compound & symmetry & system & functional & remark & result \\
\hline
(3-aminopropyl)triethoxysilane adsorbed on bare Cu(111) & - & not dissociated, surface concentration 0.67E14 cm-2 & vdW-DF2 & the same calculation in r2SCAN+rVV10 missed its lab check & adsorption energy (negative if bound) -1.19 eV \\
HfO$_2$:Al (monoclinic P21/c, 6.25 cat.% Al, compensating V_O at 1.56% of O sites, dopants sequentially filling adjacent cation planes ⊥ polar-phase c axis) & - & unstrained Hf$_{30}$Al$_2$O$_{63}$ supercell & r²SCAN+rVV10 & - & density 9.795 g/cm³; effective polar phonon frequency 337 cm-1 \\
gas-phase reaction Ir(MeCp)(cod) → Ir(MeCp) + cod & - & cod: 1,5-cyclooctadiene & ωB97M-V//PBE0-D3(BJ) & not checked against measurements & bond dissociation enthalpy at 298 K 490.4 kJ/mol; Gibbs energy of reaction at 298 K and 1 bar 422 kJ/mol; Gibbs energy of reaction at 500 K and 1 bar 374 kJ/mol; Gibbs energy of reaction at 700 K and 1 bar 328 kJ/mol \\
indium gallium oxide (amorphous, 1 In per 1 Ga) & - & Ga atom (bonded to 5 O; 2.72 Å from the defect) at an O vacancy holding two H (charge +2; as one H on metal and a hydroxyl; the missing O was bonded to 1 In and 2 Ga; nearest metals Ga at 1.6 Å, In at 2.1 Å, Ga at 2.7 Å, Ga at 3.0 Å and In at 3.2 Å) & LAK on r²SCAN geometries & such values missed their lab check; a learned potential made the glass & quadrupole coupling C_Q of ⁷¹Ga -7.6 MHz \\
bare Mo(110) surface & - & ordered monolayer of the carboxylic acid C13H23F3O2 (R-COOH → RCOO* + ½ H2, R = 12,12,12-trifluorododecyl), grafting density 4.77 molecules/nm², 1 per simulation cell & rev-vdW-DF2 & this kind of calculation missed its lab check; a carboxylate has bent over, and binds through its carbon too & monolayer thickness (from the uncoated surface's top atom to the molecules', not counting H) 15.9 Å \\
α-quartz SiO2 & P3221 & Sn on Si's site next to a vacancy of O, charge -1, spin 1/2, about C1 symmetry, nucleus: O with 1 Si at 1.58 Å and 1 Sn at 2.02 Å, 2.02 Å from the atom with the most spin & r²SCAN on HSE06 geometries & in a test radical the isotropic part was over 25% off the all-electron value & isotropic ¹⁷O hyperfine coupling a -28.2 MHz; axial ¹⁷O hyperfine coupling b (A∥ = a + 2b) -4.30 MHz \\
oxygen vacancy in low-density amorphous InGaZnO$_4$ (4.75 g/cm³) & - & mean over 3 sampled sites with 2 In + 1 Zn around O, Fermi level at the conduction band bottom, relative to ½O$_2$ & HSE06 & a learned potential made the glass; not checked against measurements & formation energy (charge 0) 2.33 eV \\
polar o-phase (Pca21) HfO$_2$ containing uncompensated O vacancies at a site concentration of 1.56% & - & zero stress, Hf$_{32}$O$_{63}$ supercell, homogeneous polarization switching via the tetragonal phase & PBEsol & not checked against measurements & switching barrier 78.2 meV per formula unit; energy of the reversed state relative to the start, with the dopants left in place 0.0 meV per formula unit; spontaneous polarization (half the charge switched along c) 55.1 μC/cm² \\
gaseous [BCl2(SH)]2 & - & - & PBE0-D3(BJ) & - & dipole moment 2.21 D; HOMO energy -8.62 eV; calculated HOMO-LUMO gap 7.32 eV; zero-point energy 92.1 kJ/mol; standard entropy at 298 K 418 J/(mol K); harmonic wavenumber of the strongest infrared band 700 cm-1 \\
non-crystalline Al$_2$O$_3$ with 7.2 surface OH groups per square nanometer & - & MoCl5 adsorbed on a full inhibitor layer of iodoethane (bound by EtI + H* → C2H5* + HI; 4.5 per nm²), less one molecule per cell,, supercell area of 1.11 nm² & transition-state theory on rev-vdW-DF2//r²SCAN+rVV10 & not checked against measurements; a better pose may have been missed; one patch of a glass that a learned potential made; the slab has a lower form; with estimated vibrations & Arrhenius activation energy of molecular desorption (400 °C) 0.47 eV; log10 of the rate constant of molecular desorption in s⁻¹ (250 °C) 12.0; log10 of the rate constant of molecular desorption in s⁻¹ (400 °C) 13.0 \\
the gas-phase dissociative electron attachment e⁻ + WCl4(NH2) → WCl4⁻ + NH2 & - & - & r²SCAN-D4//ωB97X-D3(BJ) & not checked against measurements & thermochemical threshold energy at 0 K 1.15 eV \\
[010]-tilt symmetric (101) grain boundary in WSi$_2$ (C11b structure) & - & - & r²SCAN & not checked against measurements & grain boundary energy 0.65 J/m²; excess volume per area 0.07 Å \\
Sn_S in free-standing puckered monolayer SnS & - & - & r²SCAN+rVV10 & not checked against measurements & formation energy when neutral (from α-Sn and α-S) 2.76 eV; formation energy when neutral (Sn-rich) 1.99 eV; formation energy when neutral (S-rich) 3.53 eV \\
antipolar o-HfO$_2$ (Pbca) with Ti substituted at 6.25% of the cation sites & - & lattice-matched to the polar phase's (001) plane under -2% biaxial strain, own minimum-energy orientation, cation disorder from a single Hf$_{30}$Ti$_2$O$_{64}$ SQS & r²SCAN+rVV10 & - & effective coordination number of Ti 6.3; mean bond length of Ti 2.042 Å; effective coordination number of Hf 6.8; mean bond length of Hf 2.132 Å; effective coordination number of O 3.4; mean bond length of O 2.123 Å \\
amorphous In-Zn oxide (In:Zn = 1:2) & - & O atom (neighbours In at 2.11 Å (which has 5 O), In at 2.14 Å (6 O), In at 2.14 Å (6 O), In at 2.27 Å (5 O)), defect-free, quenched sample 2 & r²SCAN & not checked against measurements; a learned potential made the glass & initial-state O 1s binding-energy shift (relative to its element's mean in the defect-free film) 0.14 eV \\
H diffusion along the coincidence interface of Rh(111) with Al-terminated α-Al2O3(0001) & - & periodic interface cell with 3:1 surface cells, 30° between the lattices, Al$_2$O$_3$ strain -2.2% × -2.2% & r²SCAN & this method missed its lab check; an idealized interface; the cell's two interfaces act on each other across the thin layer & activation energy including any defect formation (along [-101]) 0.29 eV; activation energy including any defect formation (along [1-21]) 0.29 eV; activation energy in the easiest direction minus the bulk's -0.08 eV; activation energy in the easiest direction minus the bulk's, plus the segregation energy -0.09 eV \\
As substituting for Si at the Σ13 (510)[001] symmetric tilt grain boundary in diamond-cubic Si & - & charge 0, one solute atom per 1.51 nm² & DD-PBE0 & not checked against measurements; a carrier is delocalized, so it depends on the cell's size; its electronic state is unsure & segregation energy from a substitutional site in bulk Si (negative if bound) (most stable site) -0.26 eV \\
isolated neutral H–Lu diatomic system & - & for the lowest state found, signed by the polarity of the lutetium end & scalar-relativistic r²SCAN & - & dipole moment (0.7 Å apart) 0.51 D; dipole moment (0.8 Å apart) 0.72 D; dipole moment (0.9 Å apart) 0.81 D; dipole moment (1 Å apart) 0.79 D; dipole moment (1.1 Å apart) 0.74 D; dipole moment (1.2 Å apart) 0.71 D \\
V_O in a-Ga-Zn-O (Ga:Zn = 1:5) & - & E$_F$ at CBM, ½O$_2$ as reference state, 150-atom structure no. 2 & r²SCAN & a learned potential made the glass; not checked against measurements & formation energy at the most stable site (charge +2) 2.30 eV \\
gaseous BF3(PH3) & - & - & PBE0-D3(BJ) & - & B-F distance (centre to ligand) 1.318 Å; B-P distance (centre to ligand) 2.893 Å; intrinsic atomic orbital charge on the central B 1.00 e; Bader charge on the central B 2.47 e \\
electron-impact cracking of W(CO)$_3$(NH$_3$) gas to W(CO)$_3$⁺ + NH$_3$ + 2e⁻ & - & - & ωB97M-V//ωB97X-D3(BJ) & not checked against measurements; far from the other functionals & thermochemical threshold energy at 0 K 9.35 eV \\
adsorbate-free monoclinic HfO$_2$($\bar{1}$11) surface & - & ordered monolayer of the sulfonic acid C4H10O3S (R-SO3H → RSO3* + H*, R = butyl, H* on a surface anion) & BEEF-vdW on rev-vdW-DF2 geometries & this kind of calculation missed its lab check & packing density with the lowest energy per molecule (out of 2.29 and 4.58) 2.29 molecules/nm² \\
AlMe3 adsorbed on 4H-SiC(0001), with one H on each top Si atom & - & not dissociated, surface concentration 1.02E14 cm-2 & rev-vdW-DF2//r²SCAN+rVV10 & not checked against measurements; counts from the monomer, though the vapour can be largely dimers & adsorption energy (negative if bound) -0.36 eV \\
PbTe & Fm$\bar{3}$m, #225 & cleavage along the (110) plane, both surfaces Pb–Te terminated, initial interplanar distance 2.31 Å at the cleavage plane & r²SCAN & on a k-mesh that may miss the band edges & calculated band gap (rigidly separated, far apart) 0.56 eV \\